Computed values

1. perovskite thallium manganese fluoride, [001] axis strained by +2.25%, remaining dimensions unchanged: LDA net moment 0.00 μB/atom
2. BiAlAg2Co2 (P3m1): GGA-PBE (remark: doubtful) net moment 0.39 μB/atom
3. TlCo3N (Pm-3m), ferromagnetic order: GGA-PBEsol net moment 0.52 μB/atom
4. Al2NiCo (Pm), biaxially strained by -0.8% in the (001) plane: GGA-PBEsol net moment 0.08 μB/atom
5. barium iron niobate (Ba2FeNbO6) (Pmm2): GGA-PBEsol net moment 0.43 μB/atom
6. ReFeAs (P-62m), at 2.5 GPa: GGA-PBE net moment 0.09 μB/atom
7. half-Heusler SnPtMn, pressure: 12 GPa: GGA-PBE net moment 1.12 μB/atom; vs lab value: SnPtMn (C1b, F-43m) at ambient pressure: saturation moment per atom = 1.14 μB
8. chromium ditelluride (CrTe2), nanosheet, uniaxial strain of +2% in the sheet plane, transverse to the shortest primitive vector: GGA-PBEsol net moment 0.80 μB/atom
9. CoPd (P3m1): GGA-PBEsol net moment 1.05 μB/atom; vs lab value: CoPd (phase not stated): saturation moment per atom = 1.16 μB
10. RhFe2O4 (Fd-3m): r²SCAN net moment 1.40 μB/atom
11. Co2Au3In3 (P3m1), -3% uniaxial strain along [0001]: LDA net moment 0.32 μB/atom
12. SrCr2As2 (I4/mmm): r²SCAN (remark: doubtful: it relaxed to a cell whose proportions differ from the given one's by over 8%) net moment 0.00 μB/atom